First-principles data

* rhombohedral Ba₂KO₆Cl (space group R-3m): DFT-PBEsol enthalpy of formation -1.37 eV per atom
* cubic SnPd₄U (space group F-43m): optB88-vdW enthalpy of formation -0.39 eV per atom
* InAl5SbAs5 (space group P3m1): DFT-r2SCAN enthalpy of formation -0.50 eV per atom
* tetragonal SnIn₄Ca₅ (space group P4/mmm): DFT-PBEsol enthalpy of formation -0.54 eV per atom
* monoclinic CdPb₃SSe₃ (space group Cm): MACE-MPA-0 (machine-learned potential) enthalpy of formation -0.53 eV per atom
* tetragonal MoW₂Si₂ (space group P4/mbm): BEEF-vdW enthalpy of formation -0.07 eV per atom
* tetragonal Pd₅CoSi₃ (space group I-4m2): DFT (LDA) (remark: doubtful: it includes the strain energy of another functional's geometry) enthalpy of formation -0.58 eV per atom
* Pt2Fe5Pd (space group Imm2): DFT-PBEsol enthalpy of formation 0.05 eV per atom